DFT results

As substituting for Si at the Σ13 (510)[001] symmetric tilt grain boundary in diamond-cubic Si, substituting for Si 2.0 Å from the boundary plane, charge +1, one solute atom per 1.51 nm²; DFT-r2SCAN (remark: not checked against measurements; no finite-size charge correction); solute segregation energy, referenced to a substitutional site in bulk Si (negative values favour segregation): -0.04 eV